Computed values

Ag2 Pd9 Pt1 (P4/mmm), neutral vacancy on the Ag sublattice, supercell size: 24 atoms by r2SCAN -> largest atomic shift in the host crystal 0.078 angstrom
Ag1 Bi1 Sr2 (Fm-3m), neutral H interstitial, supercell size: 32 atoms by r2SCAN -> largest atomic shift in the host crystal 0.338 angstrom
Al1 In1 La1 (P31m), neutral interstitial Al, supercell size: 27 atoms by r2SCAN -> largest atomic shift in the host crystal 2.591 angstrom
N2 P1 Zr4 (Cmcm), neutral He interstitial, supercell size: 28 atoms by r2SCAN -> largest atomic shift in the host crystal 0.289 angstrom
As3 Sn3 Y10 (P-62m), neutral H interstitial, supercell size: 32 atoms by r2SCAN -> largest atomic shift in the host crystal 0.039 angstrom
Al6 B1 P7 (R3m), neutral interstitial P, supercell size: 42 atoms by r2SCAN (remark: doubtful: a label or description may not fit the structure that was computed) -> largest atomic shift in the host crystal 0.771 angstrom
Li6PO5Br (F-43m), neutral Li interstitial, 52-atom cell by r2SCAN -> largest atomic shift in the host crystal 0.131 angstrom
Mo1 S3 Ta1 Te1 (Imm2), neutral antisite Mo on the Te sublattice, supercell size: 24 atoms by r2SCAN+rVV10 (remark: doubtful: the cell, or its vacuum, may be too small for this result) -> largest atomic shift in the host crystal 0.947 angstrom